DFT results

Compound, Symmetry, Case, Theory, 3D migration barrier of interstitial H (machine-learning potential) [eV]
tetragonal Ba2ScMoO6, I4/mmm, "ion: H, by: interstitial, directions: 3", a learned potential (on structures that it relaxed and DFT didn't), 0.61
orthorhombic barium indate, Pbam, "ion: H, by: interstitial, directions: 3", a learned potential (on structures that it relaxed and DFT didn't), 0.95
rhombohedral neodymium aluminate, R-3c, "ion: H, by: interstitial, directions: 3", a learned potential (on structures that it relaxed and DFT didn't), 0.29
rhombohedral Ba3In2O6, R-3c, "ion: H, by: interstitial, directions: 3", a learned potential (on structures that it relaxed and DFT didn't), 0.56
NaDyTi2O6, Pmn21, "ion: H, by: interstitial, directions: 3", a learned potential (on structures that it relaxed and DFT didn't), 0.73
Li3VO4, P-43m, "ion: H, by: interstitial, directions: 3", a learned potential (on structures that it relaxed and DFT didn't), 0.30
orthorhombic CaTiO3, Pnma, "ion: H, by: interstitial, directions: 3", a learned potential (on structures that it relaxed and DFT didn't), 0.55
orthorhombic CrO(PO4), Pnma, "ion: H, by: interstitial, directions: 3", a learned potential (on structures that it relaxed and DFT didn't), 0.96
cubic gallium oxide, Ia-3, "ion: H, by: interstitial, directions: 3", a learned potential (on structures that it relaxed and DFT didn't), 0.56
beta-sulfur trioxide, -, "ion: H, by: interstitial, directions: 3", a learned potential (on structures that it relaxed and DFT didn't), 0.23
double perovskite lanthanum magnesium titanate, -, "ion: H, by: interstitial, directions: 3", a learned potential (on structures that it relaxed and DFT didn't), 0.56